First-principles data

When YSbO4 (I41/a) is calculated with r2SCAN shifted to the HSE06 gap, the threshold energy for direct absorption of 1 per micrometer is 4.45 eV, the theoretical absorption threshold measured from the band-gap energy is 0.02 eV, the threshold energy for direct absorption of 10 per micrometer is 5.03 eV, the direct contribution to the absorption coefficient at 589 nm is 0.00 per μm and the maximum theoretical PV efficiency for a 0.5-micrometer-thick absorber (direct absorption only) is 0.0 %.